DFT results

Within DFT (LDA), TaW2MoS8 [No. 25] (remark: doubtful: it includes the strain energy of another functional's geometry) is found to have an energy of formation of -1.08 eV per atom.

Within revPBE, CdZn4S5 [No. 160] (remark: doubtful: it includes the strain energy of another functional's geometry) is found to have an energy of formation of -0.82 eV per atom.

MnFePt2 [No. 47] was studied in DFT (r2SCAN) (remark: doubtful: it includes the strain energy of another functional's geometry), where its energy of formation equals -0.52 eV per atom.

ZrSn2TiO8 [I-4] was studied in DFT-PBE, where its energy of formation equals -2.33 eV per atom.

Cd5MgS6 [Cm] was studied in PET-OMat-S (machine-learned potential), where its energy of formation equals -0.78 eV per atom.

Mg3Pb3Zn2S8 [No. 12] was studied in DFT (r2SCAN), where its energy of formation equals -0.99 eV per atom.

Within DFT (LDA), VWO5 [No. 107] is found to have an energy of formation of -2.41 eV per atom.

TiPd4Te6Se4 [No. 156] was studied in rev-vdW-DF2, where its energy of formation equals -0.37 eV per atom.

Within MACE-MPA-0 (machine-learned potential), AuGaSe2 [No. 160] is found to have an energy of formation of -0.27 eV per atom.

Within vdW-DF-cx, α-MoB2 [P6/mmm] is found to have an energy of formation of -0.32 eV per atom. When it is measured, the formation enthalpy is -96.2 kJ/mol (hexagonal, 298 K).

ScCu3S3 [No. 148] was studied in DFT (LDA) (remark: doubtful: it includes the strain energy of another functional's geometry), where its energy of formation equals -0.97 eV per atom.

Within DFT-PBEsol, IrNi2GeSi2 [No. 6] is found to have an energy of formation of -0.47 eV per atom.

Mg3SSe2 [No. 156] was studied in DFT (LDA) (remark: doubtful: it includes the strain energy of another functional's geometry), where its energy of formation equals -1.32 eV per atom.

lead metastannate (PbSnO3) [No. 99] was studied in DFT-PBE, where its energy of formation equals -1.18 eV per atom.

Within vdW-DF-C09, Ru4GeSn3 [No. 146] (remark: doubtful: it includes the strain energy of another functional's geometry) is found to have an energy of formation of -0.01 eV per atom.

HfSn3O8 [No. 10] was studied in DFT-PBEsol, where its energy of formation equals -2.24 eV per atom.